* SnGe2Se3 in Cm, (010) surface, 4.0 Å film: GLLB-SC calculated smallest direct gap 2.462 eV
* ordered W0.5Mo0.5TeO6 in #123: SCAN (remark: doubtful: it includes the strain energy of another functional's geometry) energy of mixing from W3MoO12 and Te3MoO12 in the P4/mmm structure -27.92 meV/atom
* MoN in #194, neutral nitrogen monovacancy, 32-site supercell: r²SCAN density of states within about 0.4 eV of the Fermi level 0.412 states/eV per atom
* rock salt PbTe in #225, neutral tellurium monovacancy, 32-site supercell: HSE06@PBE calculated widest gap near the Fermi level 0.360 eV, calculated gap between filled and empty levels 0.360 eV; vs experiment: undoped PbTe (Fm-3m): band gap 0.32 eV (298 K)
* galaxite (MnAl2O4), neutral oxygen monovacancy, 56-atom supercell, referenced to the pure elements: r²SCAN defect formation energy 6.4 eV
* Pt5S2Se8 in P-3m1, neutral Pt-on-Se antisite (site 2 of 4), 45-atom cell, from the pure elements: PBE+D3(BJ) defect formation energy 0.9 eV
* InAlO3 in #194, neutral aluminum monovacancy, 30-site supercell: PBE+D3(BJ) net spin moment of the cell 2.999 μB, largest spin moment on one atom 0.464 μB
* ordered Ta0.5Nb0.5C in #187, (11-20) facet, thickness t = 4.5 Å: GGA-PBE density of states within about 0.2 eV of the Fermi level 0.603 states/eV per atom
* Ni, (0001) film, about 10 Å thick: vdW-DF2 density of states within about 0.2 eV of the Fermi level 1.951 states/eV per atom, spin polarisation near the Fermi level -83.78 %, largest spin moment on one atom 0.656 μB
* Cs2PbGeCl6 in #225: GGA-PBEsol hole mass (harmonic mean over directions) 0.120 m_e, shear modulus (Hill average) 12.26 GPa, Young's modulus (Hill average) 32.07 GPa, highest zone-centre vibration of the computed cell 257.6 cm⁻¹, Poisson's ratio (Hill average) 0.307, longitudinal speed of sound in a polycrystal 3.332 km/s
* MgHg2Zn3S6 in #8, zinc-site copper (site 3 of 3), 1 out of 6: MACE-MPA-0 (machine-learned potential) substitution energy 1.4 eV
* NbW2GeSi5 in #8: GGA-PBEsol density of states within about 0.4 eV of the Fermi level 0.238 states/eV per atom